Within r2SCAN on HSE06 geometries, the Mg-Ta pair (MgHf–TaHf) in ZrHfO4 in Pc (polar orthorhombic phase, Hf and Zr in alternate (001) planes, charge 0, spin 1/2, about C1 symmetry, nucleus: Zr with 7 O at 2.02 to 2.28 Å, 2.28 Å from the atom with the most spin) (remark: the isotropic part is numerically unsure by about 3 MHz; the isotropic part lacks core polarization; in a test radical the isotropic part was over 25% off the all-electron value) is found to have an a_iso(⁹¹Zr) of 9.12 MHz.